Computed values

According to LAK on r2SCAN geometries, an O atom (neighbours Zn at 1.87 Å (which has 4 O), In at 2.03 Å (4 O), In at 2.05 Å (5 O); 2.51 Å from the defect) at an O vacancy holding one H (charge +1; as H on metal; the missing O was bonded to 3 In; nearest metals In at 2.2 Å, In at 2.2 Å, In at 3.0 Å, Zn at 3.2 Å and In at 3.7 Å) in a-InGaZnO4 (low density, 4.75 g/cc) (remark: such values missed their lab check; a learned potential made the glass) has an oxygen-17 quadrupolar coupling C_Q of 5.09 MHz and an asymmetry parameter η of the electric field gradient tensor of 0.45.